DFT results

* Y3TaO7 (space group Cmcm), at 8 GPa: GGA-PBEsol mh* (harmonic average over directions) 1.820 m_0
* CsCl-type PdMn: GGA-PBEsol (remark: not the ground state) N(E) within ~0.2 eV of EF 0.557 states/eV per atom, average electron speed at the Fermi level 6.016 10⁵ m/s, spin polarization around the Fermi energy -42.62 %, elastic stiffness constant C11 134.6 GPa, elastic stiffness constant C12 162.8 GPa, elastic stiffness constant C44 93.05 GPa
* orthorhombic BaTiO3: GGA-PBEsol calculated energy gap 2.08 eV [experimental value: BaTiO3 (perovskite, P4mm): band gap = 3.3 eV (approximate)]
* In2GaAsSb2 (space group Imm2): PET-OMat-S (machine-learned potential) volume 31.9 Å³ per atom
* ordered Ge0.2Si0.8C (space group P3m1), on the lattice of SnSi4C5: GGA-PBEsol lowest optical phonon frequency at Γ (imaginary shown as negative) 129.2 cm⁻¹
* WNb2 (space group P-3m1): r²SCAN N(E) within ~0.2 eV of EF 0.917 states/eV per atom
* ordered PdNiGe0.5Si1.5 (space group Pm), +1.5% biaxial strain in the (001) plane: rSCAN calculated energy gap 0.00 eV
* HgZnSeTe (space group R3m): GGA-PBEsol lowest optical phonon frequency at Γ (imaginary shown as negative) 22.88 cm⁻¹
* Ba2FeNbO6 (space group P4/mmm), -3% biaxial strain in the (001) plane: PET-OMat-S (machine-learned potential) (remark: not the ground state) ΔE vs. the undeformed cell 24.70 meV per atom, ⟨σ∥⟩ (tension positive) -9.998 GPa
* Fe4CoNi (space group Pm): MEAM (force field) compression modulus 187 GPa
* SnSSe, 2D sheet: r²SCAN calculated energy gap 1.19 eV
* MoN (space group P63/mmc), +1.8% shear strain between [1-100] and [0001]: vdW-DF2 N(E) within ~0.2 eV of EF 0.459 states/eV per atom, ΔE vs. the undeformed cell 1.824 meV per atom, tangential stress 2.863 GPa